Calculated properties

monoclinic CsPuGeSe$_3$ in P2$_1$/m, monoclinic / r²SCAN+rVV10 shifted to the HSE06 gap / refractive index at long wavelengths: 2.56 / electronic permittivity: 6.57 / refractive index at 589 nm: 2.87 / birefringence at long wavelengths: 0.509 / birefringence at 589 nm: 0.727 / onset of direct absorption at 1 per μm: 1.49 eV
monoclinic CsIn$_5$Br$_6$ in C2/m, monoclinic / r²SCAN+rVV10 shifted to the HSE06 gap / refractive index at long wavelengths: 2.28 / electronic permittivity: 5.18 / refractive index at 589 nm: 2.50 / birefringence at long wavelengths: 0.022 / birefringence at 589 nm: 0.019 / onset of direct absorption at 1 per μm: 2.37 eV
CsIn2Sn2Br7 in Imm2 / r²SCAN+rVV10 shifted to the HSE06 gap / refractive index at long wavelengths: 2.38 / electronic permittivity: 5.65 / refractive index at 589 nm: 2.90 / birefringence at long wavelengths: 0.149 / birefringence at 589 nm: 0.191 / onset of direct absorption at 1 per μm: 1.84 eV
orthorhombic NaBH$_4$ in Pnma, orthorhombic / r²SCAN shifted to the HSE06 gap / refractive index at long wavelengths: 1.57 / electronic permittivity: 2.46 / refractive index at 589 nm: 1.59 / birefringence at long wavelengths: 0.008 / birefringence at 589 nm: 0.008 / Abbe number: 48 [measured: NaBH4 (Fm-3m): refractive index 1.542 (at 589 nm, 298 K)]
orthorhombic P$_3$N$_3$Br$_3$F$_3$ in Cmc2$_1$, orthorhombic / r²SCAN+rVV10 shifted to the HSE06 gap / refractive index at long wavelengths: 1.70 / electronic permittivity: 2.91 / refractive index at 589 nm: 1.73 / birefringence at long wavelengths: 0.015 / birefringence at 589 nm: 0.016 / Abbe number: 45
monoclinic C$_{18}$H$_{14}$N$_2$O in C2/c, monoclinic / r²SCAN+rVV10 shifted to the HSE06 gap / refractive index at long wavelengths: 2.01 / electronic permittivity: 4.04 / refractive index at 589 nm: 2.28 / birefringence at long wavelengths: 0.786 / birefringence at 589 nm: 1.306 / onset of direct absorption at 1 per μm: 2.65 eV
CsCaInBr6 in P312 / r²SCAN+rVV10 shifted to the HSE06 gap / refractive index at long wavelengths: 1.73 / electronic permittivity: 2.99 / refractive index at 589 nm: 1.77 / birefringence at long wavelengths: 0.009 / birefringence at 589 nm: 0.013 / Abbe number: 26
orthorhombic Cs$_3$AgO$_2$ in Pnnm, orthorhombic / r²SCAN+rVV10 shifted to the HSE06 gap / refractive index at long wavelengths: 1.93 / electronic permittivity: 3.73 / refractive index at 589 nm: 2.01 / birefringence at long wavelengths: 0.021 / birefringence at 589 nm: 0.025 / Abbe number: 15
Na2MnCrF7 in P3121 / r²SCAN+U shifted to the HSE06 gap / refractive index at long wavelengths: 1.46 / electronic permittivity: 2.14 / refractive index at 589 nm: 1.48 / birefringence at long wavelengths: 0.006 / birefringence at 589 nm: 0.007 / Abbe number: 46
CeNiF6 in Fm-3m / r²SCAN+U shifted to the HSE06 gap / refractive index at long wavelengths: 1.56 / electronic permittivity: 2.44 / refractive index at 589 nm: 1.61 / Abbe number: 13 / onset of direct absorption at 1 per μm: 3.37 eV / calculated onset above band gap: 0.17 eV
LiCrAs2O7 in C2 / r²SCAN+U shifted to the HSE06 gap / refractive index at long wavelengths: 1.82 / electronic permittivity: 3.31 / refractive index at 589 nm: 1.85 / birefringence at long wavelengths: 0.052 / birefringence at 589 nm: 0.053 / Abbe number: 43
Ba2MnZrSe5 in Cmc21 / r²SCAN+rVV10 shifted to the HSE06 gap / refractive index at long wavelengths: 2.64 / electronic permittivity: 6.99 / refractive index at 589 nm: 3.07 / birefringence at long wavelengths: 0.192 / birefringence at 589 nm: 0.353 / onset of direct absorption at 1 per μm: 1.63 eV
monoclinic TmBiCl$_6$ in C2, monoclinic / r²SCAN+rVV10 shifted to the HSE06 gap / refractive index at long wavelengths: 1.91 / electronic permittivity: 3.64 / refractive index at 589 nm: 1.96 / birefringence at long wavelengths: 0.063 / birefringence at 589 nm: 0.070 / Abbe number: 24
Mg3CdTe4 in P-4m2 / r²SCAN+rVV10 shifted to the HSE06 gap / refractive index at long wavelengths: 2.36 / electronic permittivity: 5.57 / refractive index at 589 nm: 2.54 / birefringence at long wavelengths: 0.001 / birefringence at 589 nm: 0.004 / Abbe number: 9.4
CuPdTeO6 in C2/c / r²SCAN shifted to the HSE06 gap / refractive index at long wavelengths: 2.42 / electronic permittivity: 5.85 / refractive index at 589 nm: 2.58 / birefringence at long wavelengths: 0.190 / birefringence at 589 nm: 0.199 / Abbe number: 9.3
tetragonal ZnInGaTe$_4$ in I$\bar{4}$, tetragonal / r²SCAN+rVV10 shifted to the HSE06 gap / refractive index at long wavelengths: 2.97 / electronic permittivity: 8.82 / refractive index at 589 nm: 3.56 / birefringence at long wavelengths: 0.063 / birefringence at 589 nm: 0.133 / onset of direct absorption at 1 per μm: 1.92 eV
monoclinic Ba$_2$LaF$_7$ in P2$_1$/c, monoclinic / r²SCAN shifted to the HSE06 gap / refractive index at long wavelengths: 1.56 / electronic permittivity: 2.42 / refractive index at 589 nm: 1.57 / birefringence at long wavelengths: 0.022 / birefringence at 589 nm: 0.023 / Abbe number: 95
triclinic YVSe$_2$S$_2$ in P$\bar{1}$, triclinic / r²SCAN+rVV10 shifted to the HSE06 gap / refractive index at long wavelengths: 2.73 / electronic permittivity: 7.45 / refractive index at 589 nm: 3.27 / birefringence at long wavelengths: 0.252 / birefringence at 589 nm: 0.523 / onset of direct absorption at 1 per μm: 2.09 eV
triclinic Fe$_2$B$_2$O$_5$ in P1, triclinic / r²SCAN+U shifted to the HSE06 gap / refractive index at long wavelengths: 1.77 / electronic permittivity: 3.15 / refractive index at 589 nm: 1.80 / birefringence at long wavelengths: 0.103 / birefringence at 589 nm: 0.109 / Abbe number: 39
Rb2TiMoN4 in I-4 / r²SCAN shifted to the HSE06 gap / refractive index at long wavelengths: 2.53 / electronic permittivity: 6.41 / refractive index at 589 nm: 2.90 / birefringence at long wavelengths: 0.003 / birefringence at 589 nm: 0.020 / onset of direct absorption at 1 per μm: 2.47 eV
monoclinic C$_2$H$_6$N$_6$O$_2$ in Cc, monoclinic / r²SCAN+rVV10 shifted to the HSE06 gap / refractive index at long wavelengths: 1.78 / electronic permittivity: 3.18 / refractive index at 589 nm: 1.84 / birefringence at long wavelengths: 0.493 / birefringence at 589 nm: 0.569 / Abbe number: 17
ZnBe3Te4 in P-43m / r²SCAN shifted to the HSE06 gap / refractive index at long wavelengths: 2.62 / electronic permittivity: 6.87 / refractive index at 589 nm: 2.79 / onset of direct absorption at 1 per μm: 3.31 eV / calculated onset above band gap: 0.60 eV / onset of direct absorption at 10 per μm: 4.18 eV
trigonal Rb$_3$TlV$_2$O$_8$ in P$\bar{3}$m1, trigonal / r²SCAN shifted to the HSE06 gap / refractive index at long wavelengths: 1.88 / electronic permittivity: 3.55 / refractive index at 589 nm: 1.93 / birefringence at long wavelengths: 0.051 / birefringence at 589 nm: 0.055 / Abbe number: 27
monoclinic C$_8$H$_9$NO$_6$ in Pc, monoclinic / r²SCAN+rVV10 shifted to the HSE06 gap / refractive index at long wavelengths: 1.67 / electronic permittivity: 2.80 / refractive index at 589 nm: 1.71 / birefringence at long wavelengths: 0.206 / birefringence at 589 nm: 0.219 / Abbe number: 24